Simulation summary

DFT (r2SCAN) run on triclinic MgGa2SeSTe2 (P1) finished: average volume per atom = 28.2 Å³ per atom